First-principles data

compound & system & method & remark & result \\
\hline
Si vacancy near the SiO2/Si(111) interface & 4.7 Å into the Si from interface 2, at a site bonded to 4 Si & r2SCAN meta-GGA & one site in one model; the same calculation in HSE06 missed its lab check & Et − Ev (0/-1), Si 0.64 eV \\
O vacancy near the interface of HfO2/SiO2 on Si(001) (model 2) & 4.6 Å into the amorphous HfO2 from interface 3, the second interface of SiO2 with HfO2, at a site bonded to 3 Hf & r2SCAN meta-GGA & one site in one model; one charge is only metastable; the glass itself may hold the carrier; a lower structure may be missing; the same calculation in HSE06 missed its lab check & Et − Ev (+2/0), Si 1.17 eV \\
Si vacancy near the Si3N4/Si(001) interface & 5.4 Å into the Si from interface 1, at a site bonded to 4 Si & HISS & one site in one model; one charge is only metastable; the same calculation in HSE06 missed its lab check & Et − Ev (-1/-2), Si 1.48 eV \\
interstitial Si near the interface of Si4O5N2 on Si(001) & 4.4 Å into the amorphous Si4O5N2 from interface 1, bonded to 1 N + 1 O at charge +2, bonded to 1 H + 1 N + 1 O + 1 Si at charge 0 & HISS & one site in one model; one charge is only metastable; the same calculation in HSE06 missed its lab check & Et − Ev (+2/+1), Si -0.58 eV \\
a Si vacancy near the interface of ZrO2/SiO2 on Si(001) & 7.2 Å into the Si from interface 1, the upper (001) face of Si against SiO2, at a site bonded to 4 Si & TASK & one site in one model; the defect moves or rebonds away from this site; not converged with the cell's size; the same calculation in HSE06 missed its lab check & Et − Ev (-1/-2), Si 0.83 eV \\
an O vacancy near the interface of Si2N2O on Si(001) & 0.3 Å into the amorphous Si2N2O from interface 1, at a site bonded to 2 Si & HSE06 hybrid DFT & one site in one model; a metastable level; the carrier is trapped on other atoms nearby; not converged with the cell's size; this method missed its lab check & Et − Ev (+2/+1), Si 0.40 eV; EC − Et (+2/+1, Si) 0.73 eV; Fermi level above the amorphous Si2N2O VBM at which charge states +2 and +1 have equal formation energy 1.91 eV; E_CBM(a-Si2N2O) − ε(+2/+1) 3.10 eV \\